Simulation summary

With TASK on r2SCAN+rVV10 geometries, we obtain for a wurtzite Al0.67Sc0.33N(0001) capacitor with short-circuited Pt(111) electrodes (8 cation planes thick, ordered alloy with zigzag chains of the rarer cation, fcc Pt strained to fit the film, single domain, with 1/3 F added for each outermost cation at its top interface) (remark: not checked against measurements; an interface reacted) a difference between the polarities in the two interfaces' mean electron barrier (polarized up minus down) of -0.88 eV.